Computed values

- CuAlSn2O6 (R3): rigid-ion Morse (force field) (remark: without LO-TO splitting) highest optical phonon frequency at Γ 814 1/cm
- HgZn3SeTe2S (Pm): HSE06 atomic volume 26.4 Å³/atom
- CaO3 (Aea2), +1.5% biaxial strain in the (001) plane: r²SCAN strain energy 2.250 meV atom⁻¹, ⟨σ∥⟩ (tension positive) 2.011 GPa
- YZrN2 (P4/mmm): HISS calculated bandgap 0.00 eV
- Cu5SbTe2 (I4/mmm): LDA minimum optical phonon frequency ω_min at the Γ point (imaginary modes negative) 49.12 1/cm
- ScAlN2 (P4/nmm): RS-DDH calculated lowest direct band-gap energy E_dir 1.278 eV
- CuAg2Pd (I4/mmm): PBEsol E_form 0.00 eV/atom
- LaPdCuZn (R3m): LDA DOS within ~0.2 eV of EF 0.599 states/eV per atom, average band velocity magnitude at EF 4.869 10⁵ m/s
- TaMoN (P4/nmm): PBEsol (remark: without LO-TO splitting) highest optical phonon frequency at Γ 601 1/cm
- RbCaSbBr6 (P312): HSE06 calculated bandgap 3.87 eV
- MgBePb2As4 (I-4): SevenNet-l3i5 (machine-learned potential) bulk modulus B0 50 GPa
- ZrAgGa2 (P4/mmm), at 4.5 GPa: r²SCAN atomic volume 16.9 Å³/atom